[r²SCAN+rVV10] In₂PbCl₂Br₂ (No. 12), +2.4% biaxial strain in the (001) plane: longest Pb bond length in the first coordination shell = 3.007 Å, ε⊥ (normal to the (001) plane) = -5.768 %
[HSE06] Sc₂Ni₆B (No. 225): softest optical mode frequency at q = 0 (negative if unstable) = 106.4 cm-1
[r2SCAN] MgHf₂Pt₄Zn (No. 166), +2.4% uniaxial strain along [0001]: calculated band gap Eg = 0.00 eV
[PBEsol] BaCaSi4 (P6/mmm): atomic volume = 22.0 A^3/atom
[HSE06] Li₂Ga₂SiS₆ (No. 9): unit-cell parameter a = 11.68 Å, lattice parameter b = 7.122 Å, c-axis lattice parameter = 11.61 Å, D_calc = 2.707 g/cm3, nearest-neighbor distance averaged over all atoms = 2.244 Å, angle β between the conventional lattice vectors a and c = 108.2 °
[r2SCAN] CsNa₂As (No. 166): Debye characteristic temperature from elastic data = 177.9 K
[PBEsol] yttrium tantalate (No. 115), at 10 GPa: calculated band gap Eg = 2.22 eV [expt.: YTaO4 (phase not stated) at ambient pressure: optical gap 5.0 eV (luminescence excitation spectrum)]
[vdW-DF] K₅H₄Br (No. 166): formation energy per atom = -0.74 eV atom⁻¹